First-principles data

Task: estimate the r2SCAN meta-GGA result for Hf₄FeSi in No. 124.
Answer: shear modulus G 61 GPa and modulus of elasticity in tension 158 GPa

Q: What does r2SCAN+U give for NiFeHfO₅ in No. 36?
A: The E_f is -2.17 eV per atom.

Task: estimate the r2SCAN meta-GGA result for LiV₂Mn₆Ru₁₆Al₆Si in No. 225.
Answer: crystal density 8.96 g/cm^3, E_compound − E_competing phases 22 meV atom⁻¹, cohesive energy (E_coh) 5.40 eV per atom and electronic DOS g(E_F) 0.20 per eV per atom

Q: What does r2SCAN meta-GGA give for Sr7LaTi2V6O24 in P4mm?
A: The volume is 11.6 Å³ per atom.

Q: What does r2SCAN meta-GGA give for NaCuCoSe₂ in No. 156?
A: The E_f is -0.58 eV per atom.

Q: What does r2SCAN+rVV10 give for InZrSbO6 in P321?
A: The crystal density is 6.46 g/cm^3 and the cohesive energy (E_coh) is 5.56 eV per atom.

Q: What does r2SCAN+D4 give for molybdenum disulphide in No. 187?
A: The magnetic moment per atom is 0.00 μB/atom.

Task: estimate the rev-vdW-DF2 result for La₁₂Cu₅Si₃BSe₁₂S₁₆ in No. 1.
Answer: magnetic moment per atom 0.00 μB/atom

Task: estimate the r2SCAN+rVV10 result for MoMnSb2 in P21/m.
Answer: magnetic moment per atom 0.00 μB/atom

Task: estimate the r2SCAN+DMFT at 600 K result for Al₂VSi₂O₈ in No. 147 (double counting: following, bands: r2scan, kelvin: 600).
Answer: smaller of the magnetic-ion shares of the valence and conduction band edge states in DMFT, taken as 0 when no gap exists or a wide band sets it 1 %

Task: estimate the r2SCAN+U result for CuScF₆ in No. 8.
Answer: E_f -2.88 eV per atom

Task: estimate the a photovoltaic cell's simulation (drift-diffusion from r2SCAN and HSE06, with an input set by hand) result for Ga₃As₂P in No. 44 (light: lamp, lifetime: 1, gap: HSE06, bands: semilocal, shift: 0.1) (remark: with an input set by hand).
Answer: power conversion efficiency under lamp illumination 31.6 %, PV cell open circuit voltage under lamp irradiation 0.85 V, J_sc/P_in under the lamp 468 mA/W and fill factor under lamp illumination 79 %